r2SCAN meta-GGA run on ThCr2Si2-type BaRu2As2 (I4/mmm), neutral Ba interstitial, 25-atom cell finished: D(E) averaged from about 0.4 eV below to about 0.4 eV above EF = 0.337 states/eV per atom
r2SCAN meta-GGA run on NaAu2 (Fd-3m), Pt substituting for Au, 25% Pt finished: D(E) averaged from about 0.4 eV below to about 0.4 eV above EF = 0.267 states/eV per atom
DFT (PBEsol) run on Cd3SnS4 (Cmmm), arsenic substituting for sulfur (next to 4 Cd and 2 Sn), As doping level: 12.5% (remark: doubtful: the average over energy may be far from the value at the Fermi level itself, and can even change the other way) finished: D(E) averaged from about 0.4 eV below to about 0.4 eV above EF = 0.178 states/eV per atom
optB88-vdW run on WMoGeSi3 (Cm), As substituting for Ge, 16.7% As finished: D(E) averaged from about 0.4 eV below to about 0.4 eV above EF = 0.170 states/eV per atom
DFT (PBEsol) run on Ga4Al2N5P (P3m1) finished: D(E) averaged from about 0.4 eV below to about 0.4 eV above EF = 0.053 states/eV per atom
RPBE run on PtCuAl3 (P3m1), neutral platinum interstitial, 30-atom host supercell finished: D(E) averaged from about 0.4 eV below to about 0.4 eV above EF = 0.224 states/eV per atom
TPSS run on VNbCN (P3m1) finished: D(E) averaged from about 0.4 eV below to about 0.4 eV above EF = 0.503 states/eV per atom
revPBE run on ordered W0.5Mo0.5N (P63/mmc), neutral oxygen interstitial defect, 32-atom host supercell (remark: doubtful: the average over energy may be far from the value at the Fermi level itself, and can even change the other way) finished: D(E) averaged from about 0.4 eV below to about 0.4 eV above EF = 0.347 states/eV per atom
r2SCAN meta-GGA run on Hf3NbN4 (Pm-3m), selenium substituting for nitrogen (next to 4 Hf and 2 Nb), Se doping level: 12.5% finished: D(E) averaged from about 0.4 eV below to about 0.4 eV above EF = 0.413 states/eV per atom
r2SCAN meta-GGA run on Co4Cu3Al7 (P3m1), cadmium substituting for copper (next to 3 Al and 9 Cu), Cd doping level: 11.1% finished: D(E) averaged from about 0.4 eV below to about 0.4 eV above EF = 0.434 states/eV per atom, spin polarisation near the Fermi level = -28.69 %, net spin magnetisation per cell = 12.92 μ_B, maximum site-projected spin moment = 1.842 μ_B
r2SCAN meta-GGA run on TaVN2 (P3), neutral vanadium vacancy (site 2 of 3), 36-atom host supercell finished: D(E) averaged from about 0.4 eV below to about 0.4 eV above EF = 0.273 states/eV per atom
DFT (PBE) run on PtSeTe (P3m1) finished: D(E) averaged from about 0.4 eV below to about 0.4 eV above EF = 0.309 states/eV per atom
DFT (PBE) run on hexagonal YSi2, neutral carbon interstitial defect, 24-atom host supercell finished: D(E) averaged from about 0.4 eV below to about 0.4 eV above EF = 0.456 states/eV per atom
rev-vdW-DF2 run on NbW2MoSe8 (Pmm2), chlorine substituting for selenium (site 1 of 4), 1 in every 16 substituted finished: D(E) averaged from about 0.4 eV below to about 0.4 eV above EF = 0.299 states/eV per atom
DFT-LDA run on V3BiSb (R-3m) finished: D(E) averaged from about 0.4 eV below to about 0.4 eV above EF = 0.903 states/eV per atom
r2SCAN meta-GGA run on Ba2NbRuO6 (Fm-3m), yttrium substituting for barium, 1 in every 8 substituted (remark: doubtful) finished: D(E) averaged from about 0.4 eV below to about 0.4 eV above EF = 0.243 states/eV per atom, spin polarisation near the Fermi level = -82.99 %
revPBE run on ordered Ga0.5Al0.5 (Aem2), lead substituting for gallium, 1 in every 16 substituted finished: D(E) averaged from about 0.4 eV below to about 0.4 eV above EF = 0.274 states/eV per atom
DFT-LDA run on TaWS4 (P-3m1) finished: D(E) averaged from about 0.4 eV below to about 0.4 eV above EF = 0.326 states/eV per atom
DFT (PBEsol) run on RuNi (R-3m) finished: D(E) averaged from about 0.4 eV below to about 0.4 eV above EF = 1.397 states/eV per atom
DFT (PBE) run on Hf2Ta3C5 (R-3m), nitrogen substituting for carbon (site 2 of 3), N doping level: 6.67% finished: D(E) averaged from about 0.4 eV below to about 0.4 eV above EF = 0.251 states/eV per atom
DFT (PBE) run on TaMo3N4 (C2/m) finished: D(E) averaged from about 0.4 eV below to about 0.4 eV above EF = 0.435 states/eV per atom
PW91 run on MoRe3S4Te4 (R3m), neutral molybdenum-on-tellurium antisite (next to 3 Re), 24-atom host supercell finished: D(E) averaged from about 0.4 eV below to about 0.4 eV above EF = 0.297 states/eV per atom
DFT (PBEsol) run on TaMnFe4 (P63mc), Hf substituting for Ta, 25% Hf finished: D(E) averaged from about 0.4 eV below to about 0.4 eV above EF = 1.179 states/eV per atom, spin polarisation near the Fermi level = -5.11 %, net spin magnetisation per cell = 32.3 μ_B, maximum site-projected spin moment = 3.118 μ_B
r2SCAN+rVV10 run on HfSSe (P-6m2), Cl substituting for Se, 1 in 8 (remark: doubtful) finished: D(E) averaged from about 0.4 eV below to about 0.4 eV above EF = 0.227 states/eV per atom
RPBE run on Au5CuSn6 (P-3m1), neutral tin vacancy (site 1 of 3), 36-atom host supercell finished: D(E) averaged from about 0.4 eV below to about 0.4 eV above EF = 0.352 states/eV per atom
DFT-LDA run on TaWSSe3 (P3m1), neutral tantalum-on-tungsten antisite, 24-atom host supercell finished: D(E) averaged from about 0.4 eV below to about 0.4 eV above EF = 0.477 states/eV per atom
DFT (PBEsol) run on PbSi5Ge6 (P3m1) finished: D(E) averaged from about 0.4 eV below to about 0.4 eV above EF = 0.113 states/eV per atom
PBE+SOC run on ZrAl3-type MgPd3, cadmium substituting for palladium (site 1 of 3), Cd doping level: 16.7% finished: D(E) averaged from about 0.4 eV below to about 0.4 eV above EF = 0.326 states/eV per atom
DFT (PBEsol) run on B2 TiRu (Pm-3m), neutral Ti-on-Ru antisite, 32-atom cell finished: D(E) averaged from about 0.4 eV below to about 0.4 eV above EF = 0.475 states/eV per atom
DFT (PBE) run on WAl12 (Im-3), tantalum substituting for tungsten, 1 in every 4 substituted finished: D(E) averaged from about 0.4 eV below to about 0.4 eV above EF = 0.372 states/eV per atom
DFT (PBEsol) run on CuZnS2 (P3m1), phosphorus substituting for sulfur (next to 1 Cu and 3 Zn), doped with 25% phosphorus and biaxially strained by +2% in the (0001) plane finished: D(E) averaged from about 0.4 eV below to about 0.4 eV above EF = 0.664 states/eV per atom
DFT (PBE) run on PtCoO2 delafossite (remark: doubtful) finished: D(E) averaged from about 0.4 eV below to about 0.4 eV above EF = 0.254 states/eV per atom